InGaTe$_{3}$ (Cc) by DFT-HSE06 → ion-clamped dielectric constant 8.96, optical refractive index 2.99, double refraction 0.145, R (below E$_{g}$) 0.249, electronic part of the polarisability (α$_{el}$) 29.1 Å³ per formula unit
AgB$_{3}$O$_{5}$ (Pna2$_{1}$) by DFT-r2SCAN → ion-clamped dielectric constant 3.27, phonon contribution to the static permittivity 4.20, optical refractive index 1.81, double refraction 0.062, R (below E$_{g}$) 0.083, electronic part of the polarisability (α$_{el}$) 8.58 Å³ per formula unit